cubic K2UTiO6 (Fm-3m, no. 225) | r²SCAN | highest NQR line (O) 0.527 MHz
cubic Ba2CePtO6 (Fm-3m, no. 225) | r²SCAN | highest NQR line (O) 1.81 MHz
trigonal LiRaGaF6 (P312, no. 149) | r²SCAN | highest NQR line (Ga) 0.991 MHz | field gradient Vzz (F) 7.81 ×10²¹ V/m² | field gradient's asymmetry (F) 0.06
cubic LiRa4Bi3O12 (Im-3m, no. 229) | r²SCAN | highest NQR line (Bi) 88.3 MHz
cubic Ra2GdUO6 (Fm-3m, no. 225) | r2SCAN+U | highest NQR line (O) 0.266 MHz
Sr2NiRhZn6 (Fm-3m) | r²SCAN | highest NQR line (Zn) 10.7 MHz
cubic CaCu3Ga2Ru2O12 (Pn-3, no. 201) | r2SCAN+U | highest NQR line (Ru) 3.01 MHz | field gradient Vzz (O) -7.80 ×10²¹ V/m² | field gradient's asymmetry (O) 0.63 | quadrupole coupling size (O) 4.83 MHz | highest NQR line (O) 1.36 MHz
cubic Ba2ScPaO6 (Fm-3m, no. 225) | r²SCAN | highest NQR line (O) 0.282 MHz
Ti2MnNiPt2Al2 (P-4m2) | r²SCAN | highest NQR line (Al) 0.391 MHz
double perovskite Ba2YIrO6 | r²SCAN | highest NQR line (O) 1.25 MHz
cubic Cs2AgSbBr6 | r2SCAN+rVV10 | highest NQR line (Br) 113 MHz
double perovskite Ba2CdWO6 (Fm-3m, no. 225) | r²SCAN | highest NQR line (O) 0.452 MHz
tetragonal BaNiRuAs2 (I-4m2, no. 119) | r²SCAN | highest NQR line (As) 15.0 MHz
rhombohedral Ba2RuPdGa6 (R-3m, no. 166) | r²SCAN | highest NQR line (Ga) 22.5 MHz
Ti2FePdPt2Al2 (P-4m2) | r²SCAN | highest NQR line (Al) 0.228 MHz
cubic Ba2InTiO6 (Fm-3m, no. 225) | r²SCAN | highest NQR line (O) 0.611 MHz